formula & symmetry & case & functional & result \\
\hline
InAl5B2N8 & P3m1 & - & DFT-PBEsol & mean atomic volume 9.9 A^3/atom \\
D019 MoCo3 & - & - & TPSS & mean density of states in a window of roughly ±0.2 eV centred on EF 0.732 states/eV per atom; spin polarization near the Fermi level -4.86 %; maximum atom-resolved spin moment 0.430 μB \\
monoclinic ordered Hf0.25Zr0.25Ti0.5Te2 & P2/m, no. 10 & - & DFT (LDA) & computed Eg 0.00 eV \\
IrRh3Al12 & Imm2 & +5.4% shear strain between [100] and [001] & BLYP & mean density of states in a window of roughly ±0.4 eV centred on EF 0.209 states/eV per atom \\